formula  symmetry  system  theory  result
CoAu3Cu2Sn6  C2/m  -  PET-OMat-S (machine-learned potential)  bulk modulus 81 GPa
AuNb4(001)  C2/m, #12  5.4 Å thick film  r2SCAN meta-GGA  surface energy 2.1 J/m2
NbSc6O12  R-3, #148  neutral H in an interstitial position, 38-atom simulation cell  TM  density of states within about 0.4 eV of the Fermi level 0.496 states/eV per atom
FeAl6  Cmcm  Ni substituting for Fe, 1 in 4  r2SCAN meta-GGA  substitution energy -0.1 eV